DFT results

At the r2SCAN level, Pb-doped InGaZnO₄ (R3m, 6.25% of In sites, 7.7×10²⁰ cm⁻³) (ordered uncharged dopants in a crystal with separate gallium and zinc layers, r2SCAN-optimized lattice of the undoped material, spin-orbit effects ignored) (remark: not checked against measurements; its carriers are neither clearly free nor bound) shows a calculated mean energy of the majority-spin Pb s level in the gap relative to the VBM of 1.45 eV, a calculated bottom of the majority-spin Pb s level in the gap above the valence band edge of 1.39 eV, a calculated upper edge of the majority-spin Pb s in-gap level relative to the VBM of 1.50 eV, a filling of the majority-spin Pb s level in the gap of 96 % and a localisation on Pb of the majority-spin Pb s defect level in the gap of 33 %.